[Boltzmann equation in the hybrid HSE06] MgZnSeS (space group P3m1): coherence fraction κC/κL at 300 K (HSE06, BTE) = 0.00 %, κ_lat anisotropy (most conductive over least conductive direction) at T = 300 K in HSE06 = 1.39, κL along the lowest-κL direction (HSE06, 300 K) = 13.2 W/(m·K), mode-averaged phonon linewidth normalized by frequency at 300 K with the HSE06 hybrid functional = 1.0 %, mean phonon thermal conductivity at 300 K from Boltzmann transport with the HSE06 hybrid functional = 16.60 W/(m·K)
[Boltzmann equation in the hybrid HSE06] orthorhombic MgSiN₂ (space group Pna2₁): coherence fraction κC/κL at 300 K (HSE06, BTE) = 0.54 %, ratio of maximum to minimum directional lattice thermal conductivity at 300 K from the Boltzmann transport equation with HSE06 = 1.14, smallest principal value of the HSE06 BTE lattice thermal conductivity tensor at 300 K = 53.47 W/(m·K), average phonon linewidth as a percentage of frequency at 300 K from a BTE calculation at the HSE06 level = 0.42 %, Tr(κph)/3 at 300 K at the HSE06 level = 58.3 W/(m·K); vs experiment: thermal conductivity = 23 W/(m K) (ceramic, 300 K)
[Boltzmann equation in the hybrid HSE06] Mg₂InPN₄ (space group Pmn2₁): coherence fraction κC/κL at 300 K (HSE06, BTE) = 0.56 %, ratio of maximum to minimum directional lattice thermal conductivity at 300 K from the Boltzmann transport equation with HSE06 = 1.35, smallest principal value of the HSE06 BTE lattice thermal conductivity tensor at 300 K = 25.75 W/(m·K), average phonon linewidth as a percentage of frequency at 300 K from a BTE calculation at the HSE06 level = 0.58 %, Tr(κph)/3 at 300 K at the HSE06 level = 31.6 W/(m·K)
[Boltzmann equation in the hybrid HSE06] double perovskite Sr₂NdTaO₆: coherence fraction κC/κL at 300 K (HSE06, BTE) = 22.65 %, ratio of maximum to minimum directional lattice thermal conductivity at 300 K from the Boltzmann transport equation with HSE06 = 1.19, smallest principal value of the HSE06 BTE lattice thermal conductivity tensor at 300 K = 2.11 W/(m·K), average phonon linewidth as a percentage of frequency at 300 K from a BTE calculation at the HSE06 level = 4.08 %, Tr(κph)/3 at 300 K at the HSE06 level = 2.27 W/(m·K)
[Boltzmann equation in the hybrid HSE06] rock-salt SrPo: coherence fraction κC/κL at 300 K (HSE06, BTE) = 0.67 %, ratio of maximum to minimum directional lattice thermal conductivity at 300 K from the Boltzmann transport equation with HSE06 = 1.00, smallest principal value of the HSE06 BTE lattice thermal conductivity tensor at 300 K = 5.59 W/(m·K), average phonon linewidth as a percentage of frequency at 300 K from a BTE calculation at the HSE06 level = 1.40 %, Tr(κph)/3 at 300 K at the HSE06 level = 5.6 W/(m·K)
[Boltzmann equation in the hybrid HSE06] triclinic La₂W₂O₉: coherence fraction κC/κL at 300 K (HSE06, BTE) = 22.73 %, ratio of maximum to minimum directional lattice thermal conductivity at 300 K from the Boltzmann transport equation with HSE06 = 1.67, κL along the lowest-κL direction (HSE06, 300 K) = 1.50 W/(m·K), average phonon linewidth as a percentage of frequency at 300 K from a BTE calculation at the HSE06 level = 2.93 %, mean phonon thermal conductivity at 300 K from Boltzmann transport with the HSE06 hybrid functional = 1.96 W/(m·K)
[Boltzmann equation in the hybrid HSE06] Mg₂ZnN₂ (space group I4/mmm): coherence fraction κC/κL at 300 K (HSE06, BTE) = 1.72 %, ratio of maximum to minimum directional lattice thermal conductivity at 300 K from the Boltzmann transport equation with HSE06 = 1.25, smallest principal value of the HSE06 BTE lattice thermal conductivity tensor at 300 K = 15.20 W/(m·K), average phonon linewidth as a percentage of frequency at 300 K from a BTE calculation at the HSE06 level = 1.68 %, Tr(κph)/3 at 300 K at the HSE06 level = 16.5 W/(m·K)
[Boltzmann equation in the hybrid HSE06] Ba4ZrO6 (space group R-3c): coherence fraction κC/κL at 300 K (HSE06, BTE) = 22.85 %, κ_lat anisotropy (most conductive over least conductive direction) at T = 300 K in HSE06 = 1.62, κL along the lowest-κL direction (HSE06, 300 K) = 1.49 W/(m·K), mode-averaged phonon linewidth normalized by frequency at 300 K with the HSE06 hybrid functional = 3.7 %, mean phonon thermal conductivity at 300 K from Boltzmann transport with the HSE06 hybrid functional = 1.80 W/(m·K)